Simulation summary

- Bi2Cu5B4O14 (P-1, triclinic): r2SCAN+U (remark: the magnetic order is undecided) magnetic moment 0.0 μB/atom
- FeSi-type chromium monogermanide: PBEsol magnetic moment 0.4 μB/atom